{"formula": "Ba2SrBi2", "sg": "P-3m1", "xc": "HSE", "remark": "doubtful: it includes the strain energy of another functional's geometry", "energy of mixing ΔE_mix (reference states: Sr3Bi2 and Ba3Bi2, both in space group P-3m1) [meV/atom]": 20.93}